First-principles data

Na4SrSe2F2 (No. 123) by r²SCAN+D3(BJ) (remark: doubtful) => direction-averaged hole mass mh (harmonic mean) 1.415 m0